First-principles data

With r2SCAN + spin-orbit coupling, we obtain for LaRh3 (#166) (r2SCAN-relaxed structure) a product ρλ of resistivity and mean free path (constant mean free path, along a) of 11.8 ×10⁻¹⁶ Ω m², a product ρλ of resistivity and mean free path (constant mean free path, along c) of 14.8 ×10⁻¹⁶ Ω m² and a product ρλ of resistivity and mean free path (constant mean free path, from the conductivity's mean over directions) of 12.6 ×10⁻¹⁶ Ω m².
With r2SCAN+rVV10, we obtain for (1-ethyl-1,4-cyclohexadiene)(ethylbenzene)ruthenium adsorbed on a full inhibitor layer of trimethoxy(propyl)silane (bound by Si(nPr)(OMe)3 → SiC6H15O3* + ½ H2; 1.9 per nm²) on clean ruthenium (0001) surface (A = 1.57 nm² per cell) (remark: not checked against measurements) a molecular adsorption energy (negative if bound) of -0.86 eV.
Calculations on a Cr-on-Al substitution in NiAl (nickel monoaluminide) (#221) with r2SCAN + defect scattering theory (remark: not checked against measurements) yield a residual resistivity in the dilute limit of 6.08 μΩ cm per at.%.
Calculations on Mo on Cu's site in Cu (Fm-3m) with GGA-PBEsol (remark: this method missed its lab check) yield an isotropic principal value of the elastic dipole (positive if it expands the crystal) of 5.7 eV.